- a-Al2O3 functionalized with OH at 7.2 groups/nm², B atom (in B2H6; bonded to 4 H) of reacted B2H6 (rearranged), adsorbed at a surface density of 0.90 × 10¹⁴ per cm²: r2SCAN+rVV10 (remark: one small patch, and a learned potential made the glass; the surface is metastable, as it has a lower form; other products may be lower) B-H bond length (min) 1.21 Å, longest B–H bond length 1.29 Å, Δz above the uppermost heavy atom of the adsorbate-free surface 0.4 Å
- α-quartz germania (P3121, #152), boron dopant on a germanium site, charge +1, spin 1, about C1 symmetry, nucleus: O with 1 B at 1.38 Å and 1 Ge at 1.76 Å, 2.38 Å from the atom with the most spin: r2SCAN on HSE06 geometries (remark: a lower, rearranged state exists) electric quadrupole interaction constant eQV_zz/h of O-17 -6.58 MHz, Voronoi spin population of the atom 0.123 electrons
- a free-standing (101) film of 8 cation layers cut from polar orthorhombic (Pca21) HfO2, polar axis c, 1×2 cell, with 3 × (F⁻ added on the positive face and O replaced by F on the negative face) per 73 Å² cell: r2SCAN+rVV10 (remark: not checked against measurements; includes the effect of the field from its faces' net charge) excess normal force per unit width per face along the 5.01 Å cell edge (positive in tension) -0.12 N/m, half the slab's total excess 2D stress perpendicular to the 5.01 Å lattice vector (tensile positive) 4.08 N/m, magnitude of the shear component of the excess stress per face along the 5.01 Å axis 1.01 N/m
- the C54 TiSi2(001) / 4 atomic planes of bcc W(110) / C54 TiSi2(001) junction, listed from the bottom up, matched at 4:11:4 surface cells, strained by up to 2.2%, each crystal's close-packed rows turned from the last one's by 13° then 13°, with a the shortest axis and c the longest: PBEsol + Landauer transport (remark: the same calculation in r2SCAN missed its lab check on sharp joins of pure metals; an idealized interface) RA product 2.86 fΩ m², average probability of electron reflection 60.3 %, Landauer conductance divided by cross-sectional area 0.2111 ×10¹⁵ S/m²
- the aqueous cleavage of the Si-C bond of Si(OH)3-CH2SiH3 (a cluster model of SiC or SiCO) by HF2⁻, 6 further explicit waters, etchant at 1 mol/L, associative path: ωB97M-V/SMD//B3LYP-D4 (remark: this method missed its lab check) ΔE_elec of the reactant complex vs. separated reactants -45.2 kJ/mol, ΔE_elec of TS1 (Si-F formation) vs. separated reactants 3.5 kJ/mol, electronic energy of the adduct intermediate relative to the separated reactants -22.3 kJ/mol, electronic energy change from the separated reactants to the second transition state, in which the Si–C bond is cleaved and 3 H transfers take place 99.2 kJ/mol, electronic energy change from the isolated reactants to the product complex -135.4 kJ/mol
- 4H-silicon carbide (P63mc, #186), nickel dopant on a silicon site, hexagonal Si position in the 4H lattice, charge q = -1, 3 unpaired e⁻, free-carrier scattering omitted, defects at 1E20/cm3, directional avg.: r2SCAN + T-matrix and Boltzmann transport (remark: this method missed its lab check on dopants that give free carriers; the defect's scattering is probably a little low; leaves out scattering by the defect's spin or reorientation) lattice thermal conductivity reduction at 300 K 49 %, defect-induced thermal resistivity at 300 K 2.2 m K/kW
- initially bare GaN(10-10), after adsorbing 9.1 HCl per nm², reaction HCl(g) → HCl(surface, split or whole), 0.99 nm² cell: HSE06//r2SCAN+rVV10 (remark: not checked against measurements; a rebuilt layer, which a real surface needn't reach) avg. reaction energy, zero to current coverage -1.99 eV, mean energy of reaction for raising the coverage from 6.1 per nm² to this value -0.44 eV
- aqueous reaction in which F⁻ breaks the Ge-Ge bond of the Ge model cluster GeH(GeH3)(OH)-GeH3, 1 M etchant, +3 explicit H2O, direct reaction, no adduct formed: LC-ωPBE-D3(BJ)/SMD//B3LYP-D4 (remark: this method missed its lab check; ωB97M-V's barriers for Ge and SiGe are far above those from measured etch rates) Gibbs free energy barrier at 25 °C (largest rise from the reactants or any preceding minimum) 138.9 kJ/mol, log₁₀(k_TST/s⁻¹) per bond (25 °C, [etchant] = 1 M) -11.5